pristine Pt(111), one impact of a neutral 4 eV Xe atom, approach at 45° from perpendicular, extrapolated incoming path passing two first-layer Pt atoms at 1.34 and 1.03 Å, target temperature 0 K, depth increasing inward from the highest host atom by r2SCAN molecular dynamics (remark: one trajectory, not a mean) => slab kinetic energy at 436.1 fs 0.80 eV, slab kinetic energy at 478.1 fs 0.48 eV
thermal atomic layer deposition of Ir on Ir(211) from Ir(CH2CHCH2)(CO)3 and N2H4, with Ir(CH2CHCH2)(CO)3 dosed first, doses: 10 Pa for 2 s then 100 Pa for 10 s, with 5 s purges by a mean-field microkinetic model on RPBE//rev-vdW-DF2 (worse than guessing on published processes) (remark: this model missed its lab check; every site acts as a step edge in the model; the precursor already loosens a ligand as it lands; the model has no sink for the precursor's carbon, so any that stays limits growth; self-limited growth; growth that counts as self-limited may still rise with the dose) => net GPC (Ir, 300 °C) 7.3 atoms/nm², net GPC (Ir, 400 °C) 6.7 atoms/nm²
gallium(III) antimonide-I, Er incorporated on the Ga sublattice by HSE06 => only stable charge state q 0.00 e
indium gallium zinc oxide (InGaZnO4) (space group P2/m), complex of a vacant O site and a vacant O site, no cation disorder, O site with first shell of 3 In + 1 Zn at mean distance 2.12 Å and O site with first shell of 3 In + 1 Zn at mean distance 2.12 Å, net spin moment 1 μB in charge state +1 and 0 μB in charge state 0, charge state 0 being a metastable configuration by r2SCAN (remark: one charge is never the lowest (negative U); one charge would lose its carrier to a band; such values missed their lab check) => Franck–Condon relaxation energy in charge state +1 after a vertical transition from charge state 0 1.08 eV, Huang–Rhys factor S for relaxation in charge state +1 from the geometry of charge state 0 57, effective mode energy in charge state +1, one-dimensional +1/0 configuration coordinate 15 meV, effective mode energy in charge state 0, one-dimensional +1/0 configuration coordinate 14 meV, emission linewidth at 0 K for hole capture by the 0 charge state 0.38 eV